Computed values

tetragonal AlGa4IrY in P4/mmm, #123 was studied in r2SCAN meta-GGA, where its 450 nm reflectance equals 47 %, its 550 nm reflectance equals 56 %, its 633 nm reflectance equals 57 % and its 650 nm reflectance equals 57 %.